DFT results

aluminium orthophosphate (AlPO<sub>4</sub>) in I-4 by MACE-MPA-0 (machine-learned potential) -> elastic constant C44 17.57 GPa, Poisson's ratio (Hill average) 0.116, longitudinal speed of sound in a polycrystal 5.133 km/s, transverse speed of sound in a polycrystal 3.383 km/s, elastic Debye temperature 434.1 K [experiment: AlPO4 (α-quartz type, P3121): Poisson's ratio 0.09 (298 K, Hill average from single-crystal constants, ultrasonic pulse), longitudinal speed of sound 5.29 km/s (298 K, Hill average from single-crystal constants, ultrasonic pulse), transverse speed of sound 3.55 km/s (298 K, Hill average from single-crystal constants, ultrasonic pulse), Debye temperature 492.5 K (298 K, from elastic constants, ultrasonic pulse)]
Cd3MgS2Te2 in R3m by PBEsol -> elastic constant C44 12.29 GPa, Poisson's ratio (Hill average) 0.360, longitudinal speed of sound in a polycrystal 3.683 km/s, transverse speed of sound in a polycrystal 1.720 km/s, elastic Debye temperature 188.1 K
CsK<sub>4</sub>CuO<sub>2</sub>Se in P4/mmm by MACE-MPA-0 (machine-learned potential) -> elastic constant C44 3.39 GPa, Poisson's ratio (Hill average) 0.316, longitudinal speed of sound in a polycrystal 3.308 km/s, transverse speed of sound in a polycrystal 1.716 km/s, elastic Debye temperature 184.6 K
WPtAu in P4/nmm by MACE-MPA-0 (machine-learned potential) -> elastic constant C44 41.31 GPa, Poisson's ratio (Hill average) 0.377, longitudinal speed of sound in a polycrystal 3.749 km/s, transverse speed of sound in a polycrystal 1.668 km/s, elastic Debye temperature 219.9 K